Q: What does PBEsol + Landauer transport give for the hcp Ru(0001) / about 15 Å of melt-quenched TiN / hcp Ru(0001) junction (the lowest in energy of 3 small samples, listed from the bottom up, close-packed rows parallel) (remark: the same calculation in r2SCAN missed its lab check on sharp joins of pure metals; a learned potential made the glass)?
A: The resistance–area product (RA) is 6.40 fΩ m², the mean electron reflectivity is 91.5 % and the Landauer conductance per unit cross-sectional area is 0.1430 ×10¹⁵ S/m².

Task: estimate the transition-state theory on rev-vdW-DF2//r2SCAN+rVV10 result for the reaction PH2* + H* → PH* + H2(g) (elimination from an adsorbed fragment; the group's H leaves with the other site's H) at the two atoms of one dimer (Ge-PH2 and Ge-H) on otherwise H-covered Si(001)-2×1 (2.36 nm² cell) (remark: not checked against measurements; a spin crossing wasn't calculated; its electronic state is in doubt).
Answer: log₁₀ of the first-order rate constant for barrier crossing at 400 °C, in s⁻¹ 0.4, log₁₀ of the first-order rate constant for barrier crossing at 600 °C, in s⁻¹ 3.6, log₁₀ of the first-order rate constant for barrier crossing at 800 °C, in s⁻¹ 5.6 and log₁₀ of the first-order rate constant for barrier crossing at 1000 °C, in s⁻¹ 7.0

Task: estimate the DFT (r2SCAN) result for a Ga atom (bonded to 5 O; 3.59 Å from the defect) at an O vacancy holding one H (charge +1; as H on metal; the missing O was bonded to 3 Ga; nearest metals Ga at 1.9 Å, Ga at 2.1 Å, Ga at 2.3 Å, In at 3.0 Å and Ga at 3.4 Å) in amorphous In-Ga oxide (In:Ga = 1:5) (remark: not checked against measurements; a learned potential made the glass; without the cell's charged background, about 0.2 eV higher per unit of positive charge; with the core hole its sign may differ).
Answer: initial-state Ga 1s core-level shift (CLS) from the mean Ga binding energy in the defect-free film 0.33 eV and Ga 1s binding energy shift without final-state effects, relative to the same atom in the absence of the defect -0.02 eV

Q: What does DFT (r2SCAN) give for a gallium dangling bond back-bonded to three nitrogen atoms near the interface of Si3N4 on polar GaN faces (0.6 Å inside GaN from interface 1, Si3N4/GaN on the (0001) Ga face) (remark: one site in one model; the defect moves or rebonds away from this site; the same calculation in HSE06 failed its lab check on Si and SiC)?
A: The energy of the +1/-1 transition level relative to the valence-band edge of GaN is 1.80 eV.

Task: estimate the harmonic transition-state theory on r2SCAN+rVV10//rev-vdW-DF2 result for N,N'-dimethylacetamidinate (Me-amd) dissociation Al(Me-amd)(CH3)* → Al(CH3)* + Me-amd* on Al/Co-terminated CoAl(110) (Me-amd: N,N'-dimethylacetamidinate) (remark: the same calculation in rev-vdW-DF2 missed its lab check on barriers; the slab's lower magnetic state isn't used).
Answer: base-10 logarithm of the forward reaction rate constant in s⁻¹ at 200 °C 9.9, base-10 logarithm of the forward reaction rate constant in s⁻¹ at 300 °C 10.1, base-10 logarithm of the forward reaction rate constant in s⁻¹ at 400 °C 10.3 and 300 °C reverse rate constant per site at unit coverages, log10(k/s⁻¹) 7.3

Q: What does transition-state theory on rev-vdW-DF2//r2SCAN+rVV10 give for the reaction Hf(NMe2)4 → Hf(NMe2)3* + NMe2* (Hf(NMe2)4 = tetrakis(dimethylamido)hafnium) at a full inhibitor layer of butylphosphonic acid (bound by BuPO3H2 → PC4H10O3* + ½ H2; 5.4 per nm²), less one molecule per cell, on bare W(110) (1.48 nm² cell, gas at 10 Pa) (remark: not checked against measurements; from a constrained structure, not a true saddle; the inhibitors move aside, over an unknown barrier; the reference layer relaxed to a lower form; with estimated vibrations)?
A: The log10(k/s⁻¹) from the adsorbed state at 250 °C is -75.3.

Task: estimate the CCSD(T)//PBE0-D3(BJ) result for the gas-phase reaction Pt(dmp)2 → Pt(dmp) + dmp (dmp: 3-dimethylaminopropyl) (remark: not checked against measurements).
Answer: ΔH_diss(298 K) of the bond 434.5 kJ/mol

Q: What does scalar-relativistic MP2 give for a pair of neutral Ne and Rh atoms in vacuum (lowest electronic state found, head-on collision, vs. center-of-mass energy) (remark: not checked against measurements)?
A: The r_min at 10 eV is 1.427 Å, the r_min at 30 eV is 1.188 Å, the r_min at 300 eV is 0.689 Å, the r_min at 1000 eV is 0.4816 Å and the r_min at 3000 eV is 0.3154 Å.

Q: What does ωB97M-V//ωB97X-D3(BJ) give for gaseous MoSF⁻ (quintet, anion of: fluorosulfidomolybdenum) (remark: a ground state's spin is unsure)?
A: The triplet–quintet electronic energy gap, E(triplet) − E(quintet) is 0.03 eV.

Q: What does LAK on r2SCAN geometries give for a Zn atom (bonded to 4 O; 2.94 Å from the defect) at an O vacancy holding two H (charge +2; as one H on metal and a hydroxyl; the missing O was bonded to 1 Ga and 3 Zn; nearest metals Ga at 1.9 Å, Zn at 1.9 Å, Zn at 2.1 Å, Zn at 2.8 Å and Zn at 3.3 Å) in amorphous Ga-Zn oxide (Ga:Zn = 1:2) (remark: such values missed their lab check; a learned potential made the glass)?
A: The ⁶⁷Zn quadrupolar coupling constant C_Q is -32.7 MHz.

Task: estimate the r2SCAN+rVV10 result for Ge replacing B next to a vacant N site in a free-standing h-BN monolayer.
Answer: favoured charge state q for EF in the middle of the gap 0.00 e

Q: What does HSE06 (relaxed in HSE06) + transition-state theory with r2SCAN prefactors give for oxygen vacancy (V_O) in amorphous indium zinc oxide with In:Zn = 5:1 (model 1 (174 atoms/cell)) (remark: a learned potential made the glass; not checked against measurements)?
A: The log10 defect diffusivity (cm²/s), 100 °C, EF at conduction band minimum, trapping at q = 0 is -18.0, the log10 defect diffusivity (cm²/s), 200 °C, EF at conduction band minimum, trapping at q = 0 is -14.7, the log10 defect diffusivity (cm²/s), 300 °C, EF at conduction band minimum, trapping at q = 0 is -12.4 and the log10 defect diffusivity (cm²/s), 400 °C, EF at conduction band minimum, trapping at q = 0 is -10.9.

Q: What does transition-state theory on rev-vdW-DF2//r2SCAN+rVV10 give for the reaction O-H* + Mo(cht)(CO)3 → O-Mo(CO)3(cht·H)* (Mo(cht)(CO)3 = tricarbonyl(cycloheptatriene)molybdenum) at a full inhibitor layer of butylphosphonic acid (bound by BuPO3H2 + OH* → PC4H10O3* + H2O; 3.4 per nm²), less one molecule per cell, on amorphous SiO2 with 4.1 OH per 100 Å² of surface (1.45 nm² slab cell, gas phase at 10 Pa) (remark: not checked against measurements; one patch of a glass that a learned potential made; the product can fall back, so it assumes a further step that takes 1 s; the slab has a lower form; with estimated vibrations)?
A: The log10 of the net rate per site in s⁻¹ at 150 °C, for this reaction in the absence of competing ones is -24.4, the log10 of the net rate per site in s⁻¹ at 250 °C, for this reaction in the absence of competing ones is -22.5 and the log10 of the net rate per site in s⁻¹ at 350 °C, for this reaction in the absence of competing ones is -21.1.

Q: What does PBEsol on HSE06 geometries give for a Ti-site vacancy in rutile (TiO2) (charge -1, spin 1/2, about C1 symmetry, nucleus: Ti with 6 O at 1.80 to 2.24 Å, 2.24 Å from the atom with the most spin) (remark: this charge is never the stable one; the state is in doubt)?
A: The ⁴⁷Ti isotropic hyperfine coupling constant is 0.67 MHz, the anisotropic HFCC b(⁴⁷Ti) in A∥ = A_iso + 2b is -0.43 MHz, the nuclear quadrupole coupling constant CQ of ⁴⁷Ti is -37.6 MHz and the site spin magnetisation (Voronoi-cell integration) is 0.001 electrons.

Q: What does r2SCAN+rVV10 give for polar o-HfO2 with 6.25% of the cations replaced by Al and 1.56% of the O sites left vacant as compensation ((111) thin film under -2% biaxial strain, one quasirandom Hf30Al2O63 supercell) (remark: the polar phase is strongly distorted)?
A: The cell volume per cation is 32.57 Å³, the average polar distortion amplitude per anion, measured from the fluorite positions is 0.182 Å and the average in-plane normal stress, (σ1 + σ2)/2, tension positive is -4.7 GPa.

Task: estimate the harmonic transition-state theory on rev-vdW-DF2 result for the reaction H2O* + Cl* → HCl* + OH* on the Mo(321) surface (remark: this method missed its lab check on barriers).
Answer: log₁₀(k1/s⁻¹), forward step, per site with θ = 1 for each adsorbed reactant, T = 200 °C 2.0, log₁₀(k1/s⁻¹), forward step, per site with θ = 1 for each adsorbed reactant, T = 300 °C 3.7, log₁₀(k1/s⁻¹), forward step, per site with θ = 1 for each adsorbed reactant, T = 400 °C 5.0 and 300 °C reverse rate constant per site at unit coverages, log10(k/s⁻¹) 12.1

Q: What does r2SCAN+rVV10 give for NaCl-type GaN with 8.33% Ca and 8.33% Si substitution on the cation sublattice (unstressed, disorder represented by a single Ga40Ca4Si4N48 quasirandom cell)?
A: The average effective coordination number of N is 5.3 and the mean N bond length is 2.081 Å.

Task: estimate the ωB97M-V//ωB97X-D3(BJ) result for cleavage of free RhBr2⁺ into RhBr and Br with the charge retained on the Br fragment (remark: not checked against measurements; a ground state's spin is unsure).
Answer: dissociation energy (T = 0 K) 4.41 eV

Task: estimate the scalar-relativistic r2SCAN result for a pair of neutral Mo and W atoms in vacuum (lowest-energy electronic solution found, vs. two non-interacting atoms) (remark: not checked against measurements; lacks spin-orbit coupling, which matters here).
Answer: interaction energy at a separation of 1.1 Å 127.4 eV, interaction energy at a separation of 1.2 Å 74.65 eV, interaction energy at a separation of 1.3 Å 42.41 eV, interaction energy at a separation of 1.4 Å 22.65 eV, interaction energy at a separation of 1.5 Å 10.72 eV and interaction energy at a separation of 1.6 Å 3.731 eV

Task: estimate the r2SCAN+rVV10 result for gallium-doped tetragonal Hf0.5Zr0.5O2 (space group P42/nmc) with Ga on 6.25% of its cation sites and compensating vacancies on 1.56% of its O sites (in-plane lattice fixed to the polar phase's (001) plane at -2% biaxial strain, most stable orientation of this phase, one Hf15Zr15Ga2O63 special quasirandom structure) (remark: the tetragonal cell is distorted, and is tetragonal only on average).
Answer: average AIM (Bader) charge of Ga 1.99 e, average AIM (Bader) charge of Hf 2.73 e, average AIM (Bader) charge of Zr 2.69 e and average AIM (Bader) charge of O -1.35 e

Task: estimate the rev-vdW-DF2 result for W(ads) on tetragonal WSi2(112), Si-terminated (remark: this method missed its lab check).
Answer: formation energy with respect to W(s) 1.45 eV

Task: estimate the CCSD(T)//ωB97X-D3(BJ) result for the dissociation of gaseous AlCl2(OH) into AlCl2 and OH (remark: not checked against measurements).
Answer: BDE(0 K) 5.48 eV

Q: What does ωB97M-V//ωB97X-D3(BJ) give for the gas-phase dissociation RuCp(SiH3)(CO)2⁺ → RuCp(CO)2 + SiH3⁺ (remark: not checked against measurements)?
A: The dissociation energy (T = 0 K) is 3.35 eV.

Q: What does ωB97M-V//ωB97X-D3(BJ) give for gaseous TeH(vinyl) (name: hydrido(vinyl)tellurium)?
A: The ΔE_relax (cation, neutral geometry → cation geometry) is -0.14 eV.